Within r2SCAN on r2SCAN+rVV10 geometries, an F atom (bonded to Hf of the surface) of reacted SF4 (split into F3S (on Hf and O) and F (on Hf)) on bare monoclinic HfO2(-111) (coverage 0.76 per nm²) (remark: other products may be lower) is found to have a Bader effective charge of fluorine in the ground state of -0.71 e, a F Bader charge (core-hole state, incl. hole charge) of 0.03 e and an adsorbate's uptake of Bader electrons in response to core ionisation (overstates the charge transfer) of 0.23.
An F atom (bonded to 4 La of the surface) of reacted MoF6 (split into F5MoO (with O from the slab, on La) and F (on La)) on bare hexagonal La2O3(0001) (coverage 0.83 per nm²) was studied in r2SCAN on r2SCAN+rVV10 geometries (remark: other products may be lower), where its Bader effective charge of fluorine in the ground state equals -0.82 e.